HfO₂(001) (monoclinic, clean surface), surface Hf atom (bonded to 5 O and H; 0.9 Å below the adsorbate-free surface's top heavy atom) beside intact adsorbed GeH4, coverage = 0.95/nm2 | HSE06 ΔSCF on r2SCAN+rVV10 geometries (remark: its lab check passed, but had no case like this; the surface is metastable, as it has a lower form; at best metastable, as a reacted form is lower; less sure for a transition metal in a compound) | binding energy offset of the hafnium 4f7/2 photoemission peak from the substrate's own peak: 0.02 eV
N_O-F complex near the a-HfO₂/a-In₂O₃ interface, 2.3 Å into the a-In₂O₃ from interface 1 | TASK (remark: one site in one model; one charge is only metastable; the glass itself may hold the carrier; includes a wider rearrangement of the stack; its depth differs with its charge; the same calculation in HSE06 missed its lab check) | E(+5/+4) − E_V, with E_V of amorphous In₂O₃: -0.18 eV
HfO₂:K (Pca2₁, 6.25% cation-site substitution, 4.69% of O sites vacant for charge balance), zero stress, one Hf₃₀K₂O₆₁ special quasirandom structure (SQS) | r2SCAN+rVV10 (remark: not checked against measurements; the polar phase is strongly distorted) | cell length a: 5.211 Å | b-axis lattice parameter: 5.034 Å | c-axis lattice parameter: 5.099 Å
amorphous LaAlO3, reaction Al-O + HCl → Al-Cl + H-O of one molecule with one Al-O bond, at one 1.74 Å bond picked for a low transition state, with the attacked Al bonded to 4 O, and the leaving O to 2 Al and 1 La at angles of 114° and 139° to the bond | PBE0-D3(BJ) on r2SCAN+rVV10 geometries (remark: a learned potential made the glass; the molecule falls apart with no barrier; the attacked bond doesn't fully break) | calculated Γ-point band gap of the product supercell: 6.16 eV
the reaction Ta(CH3)3Cl2* + H* → Ta(CH3)2Cl2* + CH4* on Al-terminated Al3Ta(110) precovered with 17.2 H per nm², 1.4 nm² cell | rev-vdW-DF2 (remark: this method missed its lab check on clean surfaces' barriers; the barrier may be too high, as the path starts above the reactants' lowest state; the surface itself rearranges; the layer rearranges into a higher form than its reference, and a lower one may exist; the search may have missed a lower arrangement of the layer; may include a further rebuilding of the surface; the clean surface was searched harder than the layer; it binds differently on the clean surface) | ΔE_a,app (covered − clean), with gas-phase reference states: 2.19 eV
Al₃InAs₄ (P-43m, #215), Bi-for-Al substitution, ordered alloy | DD-RSH-CAM (remark: spin-orbit coupling matters here, and is left out) | double donor level (+2/+1) above E_v: 0.53 eV | double donor level (+2/+1) below E_c: 1.73 eV | donor level (+1/0) above E_v: 1.02 eV | donor level (+1/0) below E_c: 1.23 eV
ferroelectric LN, Ca-for-Li substitution | DD-RSH-CAM (remark: this charge state isn't settled) | nearest-neighbor Ca-O distance (charge state +1): 2.21 Å | Ca off-site displacement, q = +1: 0.26 Å | nearest-neighbor Ca-O distance (charge state 0): 2.20 Å | Ca off-site displacement, q = 0: 0.28 Å
wurtzite gallium(III) nitride, Os-for-Ga substitution, net charge +2, electron spin 1/2, roughly Cs local symmetry | r2SCAN on HSE06 geometries | net spin magnetization summed over all Ga sites: 0.09 electrons | net spin magnetization summed over all N sites: 0.33 electrons | net spin magnetization summed over all Os sites: 0.58 electrons
gallium(III) phosphide (F-43m, #216), interstitial Zn at the P core of the 30° Shockley partial, Burgers vector 1/6⟨112⟩, line along ⟨110⟩, glide plane (111), core structure: glide set, with its core atoms paired along the line, one defect per 15.4 Å of line | DFT-r2SCAN (remark: not checked against measurements) | +2/0 charge-state transition energy in the bulk crystal, away from the dislocation, referenced to the bulk valence band edge: 0.95 eV
hexagonal lanthana (P-3m1, #164), Sr-for-La substitution neighboring a Hf-for-La substitution, charge +1, spin 1/2, about C1 symmetry, nucleus: O with 1 Hf at 2.01 Å and 3 La at 2.52 to 2.81 Å, part of the defect, 2.42 Å from the atom with the most spin | DD-PBE0 on HSE06 geometries (remark: a lower, rearranged state exists) | isotropic hyperfine parameter a for ¹⁷O: -39.7 MHz | ¹⁷O dipolar hyperfine coupling T (A∥ = a_iso + 2T): -37.2 MHz | ¹⁷O quadrupole coupling constant: -3.73 MHz | integrated spin magnetization in the atom's Voronoi volume: 0.228 electrons
clean In₀.₅Ga₀.₅As(110) surface, etch step *Ga + *AsH2 + HBr(g) → *Ga-Br + AsH3(g) (HBr turning AsH2 into AsH3, with its Br going to Ga; once the site has reacted with 2 HBr), 1.46 nm² slab model | transition-state theory on RPBE//r2SCAN+rVV10 (remark: not checked against measurements; a lower path may exist; the alloy is an ordered stand-in) | log10 reaction rate (s⁻¹ per free site, from gas, 1 Torr, 25 °C): -3.7 | log10 reaction rate (s⁻¹ per free site, from gas, 1 Torr, 250 °C): -1.0 | log10 reaction rate (s⁻¹ per free site, from gas, 1 Torr, 600 °C): 0.6 | common logarithm of the barrier-crossing rate coefficient in s⁻¹ from the beginning of the reaction path at 25 °C: 3.0 | common logarithm of the barrier-crossing rate coefficient in s⁻¹ from the beginning of the reaction path at 250 °C: 7.4
the second intermediate in the aqueous cleavage of the Si-N bond of Si(NH2)3-NHSi(CH3)3 (a cluster model of SiCN) by water (helped by H3PO4), 3 further explicit waters, etchant at 1 mol/L, associative path; at this point: adduct | ωB97M-V/SMD//B3LYP-D4 | Wiberg bond index (WBI) for the Si-N bond to the departing group: 0.45 | IAO charge q(N) of the leaving atom: -0.91 e
amorphous Ga-Zn-O with Ga:Zn = 2:1, Ga atom (bonded to 6 O; to 4 O without the defect; 2.66 Å from the defect) at interstitial H (charge -1; as a hydroxyl; nearest metals Ga at 2.5 Å, Ga at 2.7 Å, Ga at 3.1 Å, Ga at 3.3 Å and Ga at 3.3 Å) | DFT-r2SCAN (remark: such values missed their lab check; a learned potential made the glass; metals trap two of the electrons; includes a lasting rearrangement of the glass) | C_Q (e²qQ/h) of ⁷¹Ga: -21.2 MHz | EFG asymmetry parameter η: 0.54
a-InGaZnO (In:Ga:Zn = 1:2:1), O atom (bonded to 2 Ga and 1 Zn; 2.93 Å from the defect) at an O vacancy (charge +2; the missing O was bonded to 2 Ga and 1 Zn; nearest metals Zn at 2.1 Å, Ga at 2.3 Å, Ga at 2.9 Å, Ga at 3.0 Å and Zn at 3.7 Å) | HSE06 on r2SCAN geometries (remark: such values missed their lab check; a learned potential made the glass) | ¹⁷O C_Q: 5.26 MHz
bare β-Si3N4(10-10), C atom (bonded to 3 H and N; one of 2 alike) of intact adsorbed HNMe2, coverage 0.76 per nm² | HSE06 ΔSCF on r2SCAN+rVV10 geometries (remark: not checked against measurements; a bond of the surface opens) | core-level shift of C 1s, referenced to C bonded to 3 H and N in isolated gas-phase HNMe2: 1.37 eV
hydroxylated anatase TiO2(001), with 4.7 terminal OH per nm², I atom (bonded to Hf) of intact adsorbed HfI4, coverage 0.78 per nm² | HSE06 ΔSCF on r2SCAN+rVV10 geometries (remark: its lab check passed, but had no case like this; the real surface's full reconstruction is left out) | I 3d5/2 binding energy (referenced to the vacuum level of the adsorbate-free surface, calibrated to one measured line): 624.55 eV
an extra Ir atom in amorphous La2Hf2O7, charge 0, mean over cells | HSE06 on r2SCAN geometries (remark: not checked against measurements; a learned potential made the glass) | E_m (10 Å, from lowest-energy site): 2.11 eV
m-zirconium dioxide, Si-for-Zr substitution neighboring a Si-for-Zr substitution, charge -1, spin 1/2, about C1 symmetry, nucleus: O with 4 Zr at 2.14 to 2.29 Å, 3.91 Å from the atom with the most spin | r2SCAN on HSE06 geometries (remark: this charge is never the stable one) | ¹⁷O quadrupole coupling constant: -0.98 MHz | integrated spin magnetization in the atom's Voronoi volume: 0.040 electrons
tungstenite (tungsten disulphide) (P6₃/mmc, #194), Ta-for-W substitution | DFT-HSE06 (remark: spin-orbit coupling matters here, and is left out; may be too deep; less sure for a partly filled d or f shell; this method missed its lab check) | acceptor level (0/-1) above E_v: 0.11 eV
Al(CH₃)₂Cl₂* on Al-terminated NiAl(100) | rev-vdW-DF2 (remark: this method missed its lab check; some starts fell apart, so it may be short-lived) | reaction energy to form it from solid aluminum and gaseous CH₄, HCl and H₂: -3.35 eV
gaseous GaBr3, name: gallium tribromide | binary-encounter-Bethe (BEB) theory on G0W0 levels//ωB97X-D3(BJ) (remark: not checked against measurements) | total electron ionization cross section at 100 eV: 14.0 Å² | total electron ionization cross section at 200 eV: 10.8 Å² | total electron ionization cross section at 500 eV: 6.34 Å² | total electron ionization cross section at 1000 eV: 3.88 Å²
bare GaAs(110), recoil ejection of Ga from the surface, kick 25° from the outward normal at a random open azimuth to the Ga atom, which has 3 Ga-As bonds to the surface and lies 0.66 Å below the highest atom, 1.35 nm² cell at 0 K, one trajectory after a recoil of 6.752 eV | r2SCAN molecular dynamics | peak magnitude of the restoring force acting on the Ga recoil: 2.37 eV/Å | gallium height increase Δh at peak force: 0.93 Å | angle between the flight direction and the surface normal as the Ga comes clear: 33 deg | lateral translational energy of Ga upon detachment from the surface: 0.33 eV | slab kinetic energy as the Ga atom clears the surface: 0.41 eV | maximum displacement magnitude among slab atoms when the Ga recoil has just cleared the surface: 0.69 Å
diffusion of the pair of substitutional Al and a vacancy on Ta sites along the (0001) twin boundary in WC-type TaN | RPBE (remark: not checked against measurements) | [11-20] migration barrier: 3.26 eV | [-1100] migration barrier: 3.26 eV
aluminum nitride (F-43m, #216), sheared along [1-10] on (111), cell otherwise free to relax | HSE06 on r2SCAN geometries (remark: the same calculation in r2SCAN missed its lab check) | estimated ideal shear strength (ISS) at the peak strain from r2SCAN: 14.3 GPa